Simulation summary

At the r2SCAN level, CaNiPd<sub>2</sub>Ga<sub>4</sub> in R-3m shows a resistivity times mean free path along worst axis of 34.9 ×10⁻¹⁶ Ω m².

At the r2SCAN level, Pd<sub>2</sub>Pt<sub>3</sub>Cu<sub>2</sub> in C2/m shows a unscreened plasma energy of free electrons of 4.60 eV, a least unscreened plasma energy over polarisations of 3.62 eV, a plasmonic quality −ε1/ε2 at 633 nm of 0.85, a sunlight absorbed by an opaque piece of 25 %, a daylight through a 10 nm film of 21 % and a width of hyperbolic range of 0.00 eV.

According to r2SCAN, cubic perovskite BaPbO<sub>3</sub> has a plasma frequency of 1.38 eV, a rms Fermi velocity of 3.11 ×10⁵ m/s and a resistivity times mean free path of 117 ×10⁻¹⁶ Ω m².

According to r2SCAN+rVV10, LiTlCa2Cl6 in R3 has a nearest neighbours (Li–Cl) of 2.64 Å, a nearest neighbours (Ca–Cl) of 2.69 Å and a nearest neighbours (Tl–Cl) of 3.03 Å.

According to r2SCAN, Ca<sub>2</sub>Zn<sub>2</sub>Al in Immm has an absorption of a small sphere in water (400 to 700 nm) of 22 μm²/μm³ and an absorption of a small sphere in water (700 to 1350 nm) of 4.6 μm²/μm³.

According to r2SCAN shifted to the HSE06 gap, Li<sub>5</sub>SbO<sub>4</sub> in P2<sub>1</sub>/m has an onset of direct absorption at 1 per μm of 4.43 eV, a computed onset above band gap of 0.34 eV, an onset of direct absorption at 10 per μm of 4.56 eV, a direct absorption at 589 nm of 0.00 per μm and an efficiency of an ideal solar cell 0.5 μm thick by direct absorption of 0.0 %.

According to r2SCAN, YSc<sub>4</sub>S<sub>5</sub> in Immm has a permittivity at 633 nm (ε1) of -6.0 and a permittivity at 633 nm (ε2) of 2.1.

At the r2SCAN level, ZrTi2Ni4As4 in Pm shows a states at the Fermi level of 0.21 per eV per atom.

According to r2SCAN, Pt<sub>5</sub>AuZn<sub>6</sub> in Cmmm has a colour CIELAB (L*) of 79, a colour CIELAB (a*) of 1, a colour CIELAB (b*) of 7 and a colour CIELAB (C*) of 7.

According to r2SCAN, CaNiSi<sub>2</sub> in Cmcm has a width of hyperbolic range of 0.00 eV and a mean interband ε2 from 800 to 2500 nm of 20.

According to r2SCAN, Sc<sub>2</sub>Ni<sub>5</sub>B<sub>4</sub> in C2 has a resistivity times mean free path along worst axis of 29.6 ×10⁻¹⁶ Ω m².

According to r2SCAN, Cd₂Os(CN)₆ in P-31m, trigonal has an electrons per atom (filled shells, Cd 4d) of 9.9, a band centre from the valence band top (filled shells, Cd 4d) of -7.22 eV, an electrons per atom (filled shells, Os 5d) of 6.7, a band centre from the valence band top (filled shells, Os 5d) of -2.55 eV, an electrons per atom (filled shells, C 2p) of 2.4 and a band centre from the valence band top (filled shells, C 2p) of -3.88 eV.

At the r2SCAN shifted to the HSE06 gap level, TlNb(PO4)2 in C2/m shows a refractive index at 589 nm (along b) of 1.88, a refractive index at 589 nm (at 40° from c) of 1.89 and a refractive index at 589 nm (at 43° from a) of 1.93.

At the r2SCAN level, Ba<sub>2</sub>AgZn<sub>4</sub>Ga<sub>3</sub> in P-4m2 shows a nearest neighbours (Ag–Zn) of 2.64 Å, a nearest neighbours (Zn–Ga) of 2.64 Å and a nearest neighbours (Ba–Zn) of 3.48 Å.

According to r2SCAN, Pd<sub>6</sub>Ag<sub>5</sub>Au in C2/m has an electrons per atom (filled shells, Pd 4d) of 9.4, a band centre from the Fermi level (filled shells, Pd 4d) of -2.12 eV, an electrons per atom (filled shells, Ag 4d) of 9.9, a band centre from the Fermi level (filled shells, Ag 4d) of -4.38 eV, an electrons per atom (filled shells, Au 5d) of 9.8 and a band centre from the Fermi level (filled shells, Au 5d) of -4.10 eV.

At the r2SCAN+rVV10 level, Ba<sub>2</sub>YInSe<sub>5</sub> in Cmc2<sub>1</sub> shows a hole mass (along b) of 0.50 m_e, a hole mass (along c) of 2.2 m_e and a hole mass (along a) of 2.3 m_e.